First-principles data

SrHgPBr in Pmm2, -1% uniaxial deformation along [010]
functional: HSE06@PBE
computed electronic band gap: 0.9 eV

GaB$_2$N$_2$P in Cm, under 5 GPa pressure
functional: HSE06@PBE
computed electronic band gap: 1.9 eV

Ni$_2$CuPb in P3m1
functional: DFT (PBE)
computed electronic band gap: 0.0 eV

Pb2TaSnO6 in P4/mmm
functional: DFT (PBE)
computed electronic band gap: 0.0 eV

Li4AgCuAs2 in R3m, on the lattice of Li4AgCuSb2
functional: DFT (PBE)
computed electronic band gap: 0.0 eV

cubic perovskite silver tantalate, ε$_{biax}$ = +4.5% in the (001) plane
functional: GW (G₀W₀@PBE)
computed electronic band gap: 2.3 eV

FeCoPtNi in Pmmm, -2.4% biaxial strain in the (010) plane
functional: DFT-LDA
computed electronic band gap: 0.0 eV

KRbAl$_2$Ge$_2$O$_8$ in P3, ε$_{biax}$ = +1% in the (0001) plane
functional: DFT (PBE)
computed electronic band gap: 3.6 eV

gold(I) bromide in I4$_1$/amd, under 2 GPa pressure
functional: WC
computed electronic band gap: 1.6 eV

θ-alumina, +2.4% [001] uniaxial strain, lateral dimensions fixed
functional: DFT-LDA
computed electronic band gap: 4.2 eV
lab value: unstrained Al2O3 (θ, C2/m): band gap 7.4 eV

gallium arsenide
functional: GW (G₀W₀@PBE)
computed electronic band gap: 1.2 eV
lab value: band gap 1.4 eV (300 K)

PbSi$_4$CGe$_4$ in Imm2
functional: vdW-DF-C09
computed electronic band gap: 0.0 eV